formula; symmetry; theory; result
rhombohedral Cs₃VF₆; R3̄m; r2SCAN+U shifted to the HSE06 gap; "n_∞ 1.49; electronic contribution to the dielectric constant 2.22; refractive index at 589 nm 1.50; optical birefringence (λ → ∞) 0.005; refractive-index anisotropy at 589 nm 0.005; V_d 79"
triclinic Na₂AgPdF₆; P1; r2SCAN shifted to the HSE06 gap; "n_∞ 1.96; electronic contribution to the dielectric constant 3.84; refractive index at 589 nm 2.51; optical birefringence (λ → ∞) 0.249; refractive-index anisotropy at 589 nm 0.428; direct absorption onset at α = 1 μm⁻¹ 1.89 eV"